interstitial H near the SiO2/Si0.75Ge0.25(110) interface, with Si0.75Ge0.25 strained to match Si, 8.5 Å deep in Si0.75Ge0.25 from interface 2, bonded to 2 Si in the +1 charge state and to 1 Si in the -1 state by HISS (remark: one site in one model; the same calculation in HSE06 missed its lab check) => effective correlation energy U (charge 0) -0.63 eV
beta-Ga2O3, Cu(i) defect, defects of charge +1 at 1 x 10^20 /cm^3, no scattering by free electrons or holes, axis convention a > c > b by r2SCAN + T-matrix and Boltzmann transport (remark: this method missed its lab check on dopants that give free carriers; the defect's scattering is probably a little low) => lattice thermal conductivity at 300 K (along a) 12.1 W/(m K), lattice thermal conductivity at 300 K (along b) 18.9 W/(m K), lattice thermal conductivity at 300 K (perpendicular to a and b) 15.6 W/(m K)
OH-terminated amorphous HfO2 (6.7 OH nm⁻²), TiCl4 adsorbed, in-plane cell area 1.19 nm² by transition-state theory on optB88-vdW//r2SCAN+rVV10 (remark: not checked against measurements; includes a surface proton's move; one patch of a glass that a learned potential made; the adsorbed molecule has a nearly broken bond) => Arrhenius activation energy of molecular desorption (250 °C) 1.82 eV, log10 of the rate constant of molecular desorption in s⁻¹ (150 °C) -3.3, log10 of the rate constant of molecular desorption in s⁻¹ (250 °C) 0.8, log10 of the rate constant of molecular desorption in s⁻¹ (350 °C) 3.6, log10 of the rate constant of molecular desorption in s⁻¹ (450 °C) 5.6
rutile-type TiO2 with 1 Al and 1 V substituted on the Ti sublattice per 8-formula-unit cell, configuration: lowest energy found, geometry: stress-free, space group: P1, axes: ideal rutile with a ≤ b, single domain, 0 K, fixed strain by LDA (remark: the same calculation in r2SCAN+rVV10 missed its lab check; the cell is polar, so this may be a frozen ferroelectric's response; undoped rutile TiO2 comes out much too soft) => permittivity between fields of ±1 MV/cm (along c) 68.0, polarization induced by 1 MV/cm (along c, in the stiffer sense) 5.89 μC/cm², energy density stored at 1 MV/cm (along c, in the stiffer sense) 2.92 J/cm³, polarization induced by 1 MV/cm (along c, in the softer sense) 5.97 μC/cm², energy density stored at 1 MV/cm (along c, in the softer sense) 2.97 J/cm³
SiGe (F-43m) at a substitutional Ga doping level of 8.7×10²⁰ cm⁻³ (Si-site dopant fraction x = 3.7%), ordered alloy phase, periodic dopants in the neutral charge state, undoped r2SCAN lattice vectors, spin-orbit effects omitted by TASK on r2SCAN geometries (remark: not checked against measurements) => Fermi level below the valence band edge (undoped host with as many holes in rigid bands) 0.364 eV, density of states at the Fermi level (undoped host with as many holes in rigid bands) 3.9e+21 per eV per cm³
NH adlayer on the N/Ti-terminated TiN(100) surface, slab cell with a surface area of 1.07 nm² by r2SCAN+rVV10//rev-vdW-DF2 (remark: not checked against measurements) => mean formation energy per adsorbate (0.9 per nm², against NH3(g) and H2(g)) 0.51 eV, mean formation energy per adsorbate (3.7 per nm², against NH3(g) and H2(g)) 0.62 eV
gaseous SiF4(NHMe2), name: (dimethylamine)tetrafluorosilicon by ωB97M-V//ωB97X-D3(BJ) (remark: not checked against measurements) => vertical ionization energy 11.67 eV, adiabatic ionization energy (the cation is in loosely held pieces) 8.53 eV
gas-phase dissociative electron attachment e⁻ + GaMe2(OAc) → GaMe(OAc) + CH3⁻ by ωB97M-V//ωB97X-D3(BJ) (remark: not checked against measurements) => thermochemical threshold energy at 0 K 3.29 eV
polar orthorhombic (Pca21) ZrO2 with Y on 6.25% of the cation sites and Nb on 6.25% of the cation sites, clamped to the polar phase's (001) plane at 0% biaxial strain, in its own lowest orientation, one quasi-random Zr28Y2Nb2O64 cell by LDA (remark: not checked against measurements) => computed band gap (counting any defect levels) 3.18 eV
bare Cu(111) surface, etch step HCl(g) → Cl (on 3 Cu) + H (on 3 Cu) (HCl breaking its H-Cl bond), 0.88 nm² slab cell by r2SCAN+rVV10 (remark: not checked against measurements) => adsorption energy before reaction (negative if bound) -0.24 eV, reaction energy (from the separated reactants to the product) -1.65 eV
2H-WS2 (P63/mmc) with P on 2.08% of the S sites (7.7×10²⁰ cm⁻³), bulk layered crystal, periodic array of neutral dopants, at the undoped r2SCAN+rVV10 lattice, no spin-orbit coupling by TASK on r2SCAN+rVV10 geometries (remark: not checked against measurements) => Fermi level below the valence band edge (undoped host with as many holes in rigid bands) 0.441 eV, density of states at the Fermi level (undoped host with as many holes in rigid bands) 3e+21 per eV per cm³
zinc blende AlN co-doped with 25% Zn and 8.33% W on the cation sites, fully relaxed, single Al32Zn12W4N48 SQS by r2SCAN+rVV10 (remark: the same calculation in HSE06 missed its lab check) => computed band gap (counting any defect levels) 1.16 eV